{"formula": "grain-boundary diffusion of Ti along the Σ11 (113)[1-10] symmetric tilt boundary of fcc Al", "xc": "PBEsol", "remark": "the same calculation in r2SCAN missed its lab check; may depend on the cell's width", "activation energy in the easiest direction minus the bulk value [eV]": -0.52, "Q_gb,min − Q_bulk + E_seg [eV]": -0.58}
{"formula": "Zn diffusion along the coincidence interface of Cu(111) with Ti(0001)", "case": "matched at 4:3 surface cells, rotated by 30°, Ti strained by -0.6% and -0.6%", "xc": "r2SCAN", "remark": "this method missed its lab check; an idealized interface; may depend on the cell's width", "activation energy in the easiest direction minus the bulk value [eV]": -0.48, "Q_gb,min − Q_bulk + E_seg [eV]": -0.49}
{"formula": "Si diffusion along the Σ7 (21-30)[0001] symmetric tilt grain boundary in hcp Ru", "xc": "r2SCAN", "remark": "this method missed its lab check; may depend on the cell's width", "activation energy in the easiest direction minus the bulk value [eV]": -2.40, "Q_gb,min − Q_bulk + E_seg [eV]": -3.77}
{"formula": "intergranular diffusion of Zr along the Σ5 (210)[001] symmetrical tilt boundary in fcc Cu", "xc": "RPBE", "remark": "the same calculation in r2SCAN missed its lab check; may depend on the cell's width", "activation energy in the easiest direction minus the bulk value [eV]": 0.05, "Q_gb,min − Q_bulk + E_seg [eV]": -1.09}